Computed values

low-density amorphous InGaZnO$_4$ (5.53 g/cm³), 96 O atoms, pristine, quenched model 2 | r2SCAN meta-GGA (remark: such values missed their lab check; a learned potential made the glass) | mean abs(C_Q) of O-17 over all sites: 3.72 MHz | mean abs(C_Q) of ¹⁷O (49 sites, O–metal CN = 3): 4.63 MHz | mean abs(C_Q) of ¹⁷O (47 sites, O–metal CN = 4): 2.77 MHz